Simulation summary

At the PBEsol level, tetragonal LuScZnIn (space group I4/mmm, #139) shows a mean density of states in a window of roughly ±0.4 eV centred on EF of 0.657 states/eV per atom, a Voigt–Reuss–Hill shear modulus of 39.33 GPa, a VRH-averaged elastic modulus E of 100.5 GPa, a highest phonon frequency at q = 0 for the cell used in the calculation of 207.4 cm-1, a ΔH_mix relative to Sc2ZnIn (P4/mmm) and Lu2ZnIn (P4/mmm) of 6.561 meV/atom and a ν_VRH of 0.278.
At the vdW-DF2 level, orthorhombic La4CdNiO4 (space group Cmmm, #65) shows a heat of formation of -2.62 eV per atom.
According to r2SCAN, C40 VSi2 (space group P6_222, #180) (+0.75% shear strain between [11-20] and [1-100]) (remark: without LO-TO splitting) has a highest Γ-point phonon frequency of 429 cm-1.
At the HSE03 level, orthorhombic HfGe3Zr4N2 (space group Fmmm, #69) shows a computed band-gap energy of 0.00 eV.
At the r2SCAN+D4+SOC level, trigonal Sb3GaP4 (space group P3m1, #156) (on the lattice of In3GaP4) shows a mean density of states in a window of roughly ±0.2 eV centred on EF of 0.377 states/eV per atom.
According to HSE12s+SOC, rhombohedral NiRhAl2 (space group R3m, #160) has a computed band-gap energy of 0.00 eV.
According to HSE06, tetragonal Ba2CaSiO5 (space group P-42m, #111) (remark: doubtful: it includes the strain energy of another functional's geometry) has a ΔH_mix relative to Ba3SiO5 (P-43m) and Ca3SiO5 (P-43m) of 56.75 meV/atom.
According to r2SCAN+rVV10, CaGe3S4 (space group Pm) (-2.4% biaxial strain in the (010) plane) (remark: doubtful: this method may have relaxed the cell to another structure than the given one) has a cell volume per atom of 20.0 Å³ per atom.
According to HSE06, trigonal ZrSnSe3Te (space group P3m1, #156) (remark: doubtful: it includes the strain energy of another functional's geometry) has a heat of formation of -0.87 eV per atom.
At the PBEsol level, tetragonal Ca3W2N6 (space group I4/mmm, #139) shows a mean density of states in a window of roughly ±0.4 eV centred on EF of 0.094 states/eV per atom, a Voigt–Reuss–Hill shear modulus of 70.64 GPa, a VRH-averaged elastic modulus E of 183.2 GPa, a single-crystal elastic constant C11 of 272.7 GPa, a single-crystal elastic constant C12 of 150.5 GPa and a single-crystal elastic constant C13 of 82.15 GPa.
At the PET-OMAD-S (machine-learned potential) level, rhombohedral ordered Cd0.2Hg0.8S0.4Se0.6 (space group R3m, #160) shows a Voigt–Reuss–Hill shear modulus of 14.36 GPa, a VRH-averaged elastic modulus E of 39.51 GPa, a single-crystal elastic constant C11 of 77.71 GPa, a single-crystal elastic constant C12 of 42.51 GPa, a single-crystal elastic constant C13 of 37.92 GPa and a single-crystal elastic constant C33 of 84.26 GPa.
According to LDA, tetragonal ZnAl2Te4 (space group P-42m, #111) has a cell volume per atom of 29.1 Å³ per atom.
At the HSEsol level, Ba2Mg3Al (space group R-3m) shows a lowest optical phonon frequency at Γ (imaginary shown as negative) of 81.82 cm-1.
At the vdW-DF level, TiRhP (space group F-43m) shows a hole eff. mass (directional harmonic avg.) of 0.594 m₀, a Voigt–Reuss–Hill shear modulus of 50.59 GPa, a VRH-averaged elastic modulus E of 135.8 GPa, a single-crystal elastic constant C11 of 187.4 GPa and a single-crystal elastic constant C12 of 122.1 GPa.
According to HSE03, cubic TiMo (space group Fd-3m, #227) has a computed band-gap energy of 0.00 eV.
At the r2SCAN level, orthorhombic ordered Cs0.5Na0.5MgAs0.5P0.5 (space group Imm2, #44) shows a hole eff. mass (directional harmonic avg.) of 0.693 m₀, a highest phonon frequency at q = 0 for the cell used in the calculation of 370.1 cm-1 and a ΔH_mix relative to CsNaMg2P2 (P4mm) and CsNaMg2As2 (P4mm) of 0.990 meV/atom.
At the r2SCAN level, rhombohedral BaVO2 (space group R-3m, #166) (remark: not the ground state; without LO-TO splitting) shows a highest Γ-point phonon frequency of 417 cm-1.
At the r2SCAN level, monoclinic Ca2FeCo3Si2P2 (space group C2, #5) (+2.4% biaxial strain in the (001) plane) shows a cell volume per atom of 14.8 Å³ per atom.
According to r2SCAN, Sc3InAlN5 (space group R3m) has an a-axis lattice constant of 3.157 Å, a c lattice constant of 38.28 Å, a crystal density of 5.228 g cm⁻³ and a mean nearest-neighbour (NN) spacing of 2.206 Å.
According to PBEsol, orthorhombic TiRh2 (space group Cmmm, #65) has a heat of formation of -0.72 eV per atom.
According to r2SCAN, tetragonal CdNiSnSe4 (space group I-4, #82) (remark: not the ground state) has a cell volume per atom of 26.6 Å³ per atom.
In experiments on unstrained FePt3 (Pm-3m), the ordered moment is 3.3 μB (for Fe). At the AM05 level, L12 FePt3 (+1.5% uniaxial strain along [110]) (remark: not the ground state) shows a mean density of states in a window of roughly ±0.2 eV centred on EF of 1.223 states/eV per atom, a Fermi-surface average of vF of 2.911 10⁵ m/s, a DOS spin polarization near EF of -44.24 % and a largest on-site spin moment of 3.235 μ_B.
At the r2SCAN level, LaIrGa3 (space group I4mm) (on the lattice of LaNiGa3) shows a lowest optical phonon frequency at Γ (imaginary shown as negative) of 64.99 cm-1.
According to r2SCAN, tetragonal Sc3RuPt2 (space group P4/mmm, #123) has an a-axis lattice constant of 3.307 Å, a c lattice constant of 9.391 Å, a crystal density of 10.12 g cm⁻³ and a mean nearest-neighbour (NN) spacing of 2.794 Å.